Simulation summary

TASK predicts that (V_S + F) near the interface of monolayer MoS₂ with an overlying amorphous Al₂O₃ film (defect depth 1.5 Å from interface 1, host monolayer MoS₂) (remark: one site in one model; one charge is only metastable; the same calculation in HSE06 missed its lab check) has a transition level above valence band of monolayer MoS2 (0/-1) of 2.08 eV.
HISS gives (V_S + Cl) near the interface of monolayer MoS₂ with an overlying amorphous SiO₂ film (defect depth 1.5 Å from interface 1, host monolayer MoS₂) (remark: one site in one model; the same calculation in HSE06 missed its lab check) a transition level above valence band of monolayer MoS2 (+1/0) of 1.25 eV and a transition level above valence band of monolayer MoS2 (0/-1) of 1.97 eV.
HISS predicts that the S_O defect near the amorphous HfO₂/1L MoS₂ interface (0.9 Å from interface 2 in a-HfO₂, coordinated by 3 Hf) (remark: one site in one model; a nearby site is lower; a lower state of another sort isn't counted; includes a wider rearrangement of the stack; not converged with the cell's size; an unsure charge correction; the same calculation in HSE06 missed its lab check) has a transition level above valence band of monolayer MoS2 (+6/+2) of 1.59 eV.